Task: estimate the DFT-PBEsol result for V(Si)^{0} (site 2 of 5) in GeSi5C5Sn (space group P3m1) (periodic cell with 36 atoms).
Answer: density of electronic states g(E) within roughly 0.4 eV on either side of the Fermi level 0.191 states/eV per atom

Task: estimate the RPBE result for Hf(Nb) (site 5 of 6) in Nb2AsP (space group Cm) (Hf doping level: 16.7%) (remark: doubtful).
Answer: density of electronic states g(E) within roughly 0.4 eV on either side of the Fermi level 0.406 states/eV per atom